formula & symmetry & case & functional & remark & isotropic part of the ²⁵Mg hyperfine tensor [MHz] & anisotropic ²⁵Mg hyperfine coupling constant b (A∥ = a + 2b) [MHz] \\
\hline
4H-SiC & P63mc & Al on Si's site next to Mg on Si's site, 4H polytype, charge -1, spin 1, on the hexagonal site of Si and the quasi-cubic site of Si, about Cs symmetry, nucleus: Mg with 4 C at 2.06 to 2.15 Å, part of the defect, 2.13 Å from the atom with the most spin & PBEsol on HSE06 geometries & the isotropic part lacks core polarization & 2.04 & 1.34 \\
MgO & Fm-3m & B on Mg's site next to Sc on Mg's site, charge +1, spin 1/2, about Cs symmetry, nucleus: Mg with 6 O at 2.04 to 2.12 Å and 1 B at 2.53 Å, 2.53 Å from the atom with the most spin & PBEsol on HSE06 geometries & the isotropic part lacks core polarization & -6.34 & -0.13 \\
wurtzite AlN & P63mc & Mg on Al's site next to Mg on Al's site, charge +1, spin 3/2, about C1 symmetry, nucleus: Mg with 4 N at 1.97 to 2.13 Å, part of the defect, 2.05 Å from the atom with the most spin & r²SCAN on HSE06 geometries & the isotropic part lacks core polarization & 4.18 & -0.66 \\
cubic BN & - & magnesium atom occupying a boron lattice site ($\mathrm{Mg_{B}}$), charge 0, spin 1/2, about C3v symmetry, nucleus: Mg with 4 N at 1.82 to 1.87 Å, part of the defect, 1.87 Å from the atom with the most spin & HSE & the isotropic part lacks core polarization & 9.72 & -3.62 \\